monoclinic HfO₂ (P2₁/c, #14), Al-Mg pair (Al_{Hf}–Mg_{Hf}) | hybrid DFT (HSE06) | net spin moment (charge -3): 0 μB